| Formula | Space group | Method | Result |
|---|---|---|---|
| Ir4SrSi3 | P4/mmm, no. 123 | r²SCAN | product of resistivity and electron mean free path along the least favourable axis 14.4 ×10⁻¹⁶ Ω m² |
| Sc6SbAs2Se3 | C2/m, no. 12 | r²SCAN | product of resistivity and electron mean free path along the least favourable axis 27.7 ×10⁻¹⁶ Ω m² |
| VMoB4 | Immm | r²SCAN | product of resistivity and electron mean free path along the least favourable axis 9.35 ×10⁻¹⁶ Ω m² |
| Ni2Ca3As3 | Cmcm, no. 63 | r²SCAN | product of resistivity and electron mean free path along the least favourable axis 43.9 ×10⁻¹⁶ Ω m² |
| Zn3Rh4Hf | P4/mmm, no. 123 | r²SCAN | product of resistivity and electron mean free path along the least favourable axis 16.3 ×10⁻¹⁶ Ω m² |
| ZnAu2Y | R-3m, no. 166 | r²SCAN | product of resistivity and electron mean free path along the least favourable axis 13.3 ×10⁻¹⁶ Ω m² |
| Ru2Al9 | P21/c | r²SCAN | product of resistivity and electron mean free path along the least favourable axis 31.5 ×10⁻¹⁶ Ω m² |
| Pt3Pd12Ni | P4/mmm, no. 123 | r²SCAN | product of resistivity and electron mean free path along the least favourable axis 9.45 ×10⁻¹⁶ Ω m²; transport spin polarisation 7 % |
| ZnCu3Mg2 | R-3m, no. 166 | r²SCAN | product of resistivity and electron mean free path along the least favourable axis 9.19 ×10⁻¹⁶ Ω m² |
| Sn4PtBa | Cmcm, no. 63 | r²SCAN | product of resistivity and electron mean free path along the least favourable axis 19.1 ×10⁻¹⁶ Ω m² |
| IrRu5 | P-62m, no. 189 | r²SCAN | product of resistivity and electron mean free path along the least favourable axis 6.30 ×10⁻¹⁶ Ω m² |
| Al3Pt4MnY2 | P-4m2, no. 115 | r²SCAN | product of resistivity and electron mean free path along the least favourable axis 27.6 ×10⁻¹⁶ Ω m² |
| Ir2RhNi3 | Fddd, no. 70 | r²SCAN | product of resistivity and electron mean free path along the least favourable axis 15.3 ×10⁻¹⁶ Ω m²; transport spin polarisation -16 % |
| Bi3La6As2Te | C2/m, no. 12 | r²SCAN+rVV10 | product of resistivity and electron mean free path along the least favourable axis 59.0 ×10⁻¹⁶ Ω m² |
| RhGa2 | Pnma | r²SCAN | product of resistivity and electron mean free path along the least favourable axis 46.8 ×10⁻¹⁶ Ω m² |
| SrCu9Sn4 | I4/mcm | r²SCAN | product of resistivity and electron mean free path along the least favourable axis 40.9 ×10⁻¹⁶ Ω m² |